Calculated properties

crystal  space group  functional  result
FeRh2Pt5  Fmmm  r2SCAN with spin–orbit coupling  MCA constant 0.98 MJ/m³; magnetocrystalline energy 0.72 meV per magnetic atom; anisotropy field B_a 3.4 T; magnetic hardness parameter κ 1.55; theoretical (BH)_max 103 kJ/m³
Ni2Pt9In intermetallic  P4/mmm  r2SCAN with spin–orbit coupling  MCA constant 0.56 MJ/m³; magnetocrystalline energy 0.31 meV per magnetic atom
CrNiIr2  Pmmm  r2SCAN with spin–orbit coupling  MCA constant 5.59 MJ/m³; magnetocrystalline energy 0.90 meV per magnetic atom
Mg2IrPt9  P4/mmm  r2SCAN with spin–orbit coupling  MCA constant 3.79 MJ/m³; magnetocrystalline energy 4.3 meV per magnetic atom
TiFeAl intermetallic  Pnma  r2SCAN with spin–orbit coupling  MCA constant 0.075 MJ/m³; magnetocrystalline energy 0.020 meV per magnetic atom
HfZrCo2Zn intermetallic  Imm2  r2SCAN with spin–orbit coupling  MCA constant 0.10 MJ/m³; magnetocrystalline energy 0.025 meV per magnetic atom
BaFeRhAs2 (barium iron rhodium arsenide)  I-4m2  r2SCAN with spin–orbit coupling  MCA constant 0.13 MJ/m³; magnetocrystalline energy 0.088 meV per magnetic atom
TiNi4Pt intermetallic  P6/mmm  r2SCAN with spin–orbit coupling  MCA constant -0.18 MJ/m³; magnetocrystalline energy -0.021 meV per magnetic atom
TaV3Te8 (tantalum vanadium telluride)  P-6m2  r2SCAN with spin–orbit coupling  MCA constant -6.14 MJ/m³; magnetocrystalline energy -3.0 meV per magnetic atom
V4Mn3Co intermetallic  Pmmm  r2SCAN with spin–orbit coupling  MCA constant 0.089 MJ/m³; magnetocrystalline energy 0.0070 meV per magnetic atom
Hf4MnRu3 intermetallic  Pmmm  r2SCAN with spin–orbit coupling  MCA constant 0.0062 MJ/m³; magnetocrystalline energy 0.0051 meV per magnetic atom
MnPd5Zn2 intermetallic  I4/mmm  r2SCAN with spin–orbit coupling  MCA constant -0.10 MJ/m³; magnetocrystalline energy -0.074 meV per magnetic atom
HfMnRhPt  I-4m2  r2SCAN with spin–orbit coupling  MCA constant 0.61 MJ/m³; magnetocrystalline energy 0.25 meV per magnetic atom; anisotropy field B_a 1.8 T
Ca2LaNi9  R-3m  r2SCAN with spin–orbit coupling  MCA constant -0.0068 MJ/m³; magnetocrystalline energy -0.0008 meV per magnetic atom
Zr6FeGa2 intermetallic  P-62m  r2SCAN with spin–orbit coupling  MCA constant 0.057 MJ/m³; magnetocrystalline energy 0.063 meV per magnetic atom
HfVAu4  P4/mmm  r2SCAN with spin–orbit coupling  MCA constant 0.21 MJ/m³; magnetocrystalline energy 0.14 meV per magnetic atom
V6CrCo intermetallic  Cmmm  r2SCAN with spin–orbit coupling  MCA constant 0.0049 MJ/m³; magnetocrystalline energy 0.0030 meV per magnetic atom
Ti2VRh intermetallic  P4/mmm  r2SCAN with spin–orbit coupling  MCA constant -0.12 MJ/m³; magnetocrystalline energy -0.046 meV per magnetic atom
Sr3CrSbO7  I4mm  r2SCAN with spin–orbit coupling  MCA constant -0.014 MJ/m³; magnetocrystalline energy -0.014 meV per magnetic atom
BaNi2Rh  R3m  r2SCAN with spin–orbit coupling  MCA constant -0.83 MJ/m³; magnetocrystalline energy -0.15 meV per magnetic atom
V3Mn2Rh  P4/mmm  r2SCAN with spin–orbit coupling  MCA constant -0.40 MJ/m³; magnetocrystalline energy -0.041 meV per magnetic atom
MnGe (manganese germanide)  P213  r2SCAN with spin–orbit coupling  MCA constant 0.34 MJ/m³; magnetocrystalline energy 0.061 meV per magnetic atom
FePd6Au2 intermetallic  C2/m  r2SCAN with spin–orbit coupling  MCA constant 0.13 MJ/m³; magnetocrystalline energy 0.11 meV per magnetic atom
Sr3RhO6 (strontium rhodium oxide)  C2/m  r2SCAN with spin–orbit coupling  MCA constant 0.15 MJ/m³; magnetocrystalline energy 0.13 meV per magnetic atom
ScMn2BC  Cmcm  r2SCAN with spin–orbit coupling  MCA constant 0.41 MJ/m³; magnetocrystalline energy 0.069 meV per magnetic atom
Co2Pd8Pt intermetallic  C2/m  r2SCAN with spin–orbit coupling  MCA constant 0.39 MJ/m³; magnetocrystalline energy 0.20 meV per magnetic atom; anisotropy field B_a 1.9 T; magnetic hardness parameter κ 1.36; theoretical (BH)_max 53 kJ/m³
Pd12PtAu3  P4/mmm  r2SCAN with spin–orbit coupling  MCA constant 0.92 MJ/m³; magnetocrystalline energy 0.16 meV per magnetic atom
MnRhPdIn  I-4m2  r2SCAN with spin–orbit coupling  MCA constant 0.38 MJ/m³; magnetocrystalline energy 0.15 meV per magnetic atom
ScTiFeCo intermetallic  F-43m  r2SCAN with spin–orbit coupling  MCA constant -0.30 MJ/m³; magnetocrystalline energy -0.052 meV per magnetic atom
Zr8Co2IrCu  C222  r2SCAN with spin–orbit coupling  MCA constant 0.015 MJ/m³; magnetocrystalline energy 0.011 meV per magnetic atom
Co2ZnAl3 intermetallic  P4/mmm  r2SCAN with spin–orbit coupling  MCA constant -0.029 MJ/m³; magnetocrystalline energy -0.0068 meV per magnetic atom
FeNi14Zn intermetallic  Amm2  r2SCAN with spin–orbit coupling  MCA constant 0.076 MJ/m³; magnetocrystalline energy 0.0054 meV per magnetic atom